Calculated properties

crystal & symmetry & system & method & remark & result \\
\hline
trigonal Sr2MgS3 & P-3m1, #164 & (10-10) surface, 14.0 Å film & r²SCAN+D3(BJ) & - & ionization energy 4.45 eV \\
WPt4Cu3 & I4/mmm & (100) surface, 7.8 Å film & HSE & doubtful: it includes the strain energy of another functional's geometry & surface energy 2.18 J/m² \\
tetragonal ScZrRuCo & P4mm, #99 & - & mBEEF & doubtful & largest spin moment on one atom 1.193 μB \\
tetragonal TiNb2Si2 & P4/mbm, #127 & aluminum-on-silicon substitution, 1 in 12 & GGA-PBEsol & - & density of states within about 0.4 eV of the Fermi level 0.355 states/eV per atom \\
CdMnBr4 & R-3m & neutral Cd vacancy, 24-atom cell & HSE & doubtful: the moment doesn't fit the electron count, so bands are partly filled on this k-mesh & calculated widest gap near the Fermi level 3.704 eV; calculated gap between filled and empty levels 0.000 eV; net spin moment of the cell 21.51 μB; largest spin moment on one atom 4.559 μB \\
UBC & Cmcm & (100) surface, 3.6 Å film & HSE & doubtful: it includes the strain energy of another functional's geometry & surface energy 2.62 J/m² \\
Ca3Ni4Si4 & I-43m & neutral Ni-on-Si antisite, 33-atom cell, from the pure elements & HSE & doubtful: it includes the strain energy of another functional's geometry & formation energy 1.82 eV \\
δ′-Ti2N & - & niobium-on-titanium substitution, 5% Nb & r²SCAN & - & lattice constant a 4.140 Å; lattice constant c 8.849 Å; mean distance from the doped site to its 3 nearest neighbours 2.145 Å; change in volume per atom 0.483 % \\
MoPO5 & P4/n & N substituting for O (1-fold site), 10% N & r²SCAN & - & net spin moment of the cell 1 μB; largest spin moment on one atom 0.850 μB \\
monoclinic LiScI4 & C2/m, #12 & tellurium-on-iodine substitution (next to 1 Li and 2 Sc), 1 in 24 & HSE06+D3(BJ) & doubtful: it includes the strain energy of another functional's geometry & substitution energy 2.18 eV \\
trigonal IrGe4 & P3121, #152 & platinum-on-iridium substitution, 1 in 6 & HSE & - & substitution energy 0.13 eV \\
NaPdO6I & P312 & - & GGA-PBEsol & - & volume 13.1 Å³ per atom \\
In2AlSb3 & Imm2 & (010) surface, 20.3 Å film & HSE06@PBE & - & calculated band gap 1.14 eV \\
ZnGeO3 & Pnma & Sn substituting for Zn, 1 in 8 & GGA-PBEsol & - & substitution energy 2.37 eV \\
tetragonal HfPd14Ag & P4/mmm, #123 & neutral palladium-site vacancy (site 3 of 5), 32-atom cell, from the pure elements & r²SCAN+SOC & - & formation energy 1.47 eV \\
Cd2TaNbO7 & Cm & - & mBJ & doubtful & hole mass (harmonic mean over directions) 2.250 m_e \\